the reaction AlH(CH3)2* → AlH(CH3)* + CH3* on Al-terminated RuAl(100) precovered with 2.5 acac per nm² (1.61 nm² cell, acac: acetylacetonate) was studied in rev-vdW-DF2 (remark: the layer rearranges into a higher form than its reference, and a lower one may exist), where its Al-C separation at the saddle point for the dissociating bond equals 3.63 angstrom, its ν‡ (magnitude of the imaginary frequency, fixed slab) equals 183 cm⁻¹, its transition-state net Bader charge of the adsorbate equals -0.59 e and its zero-point energy correction to the forward activation energy equals -0.03 eV.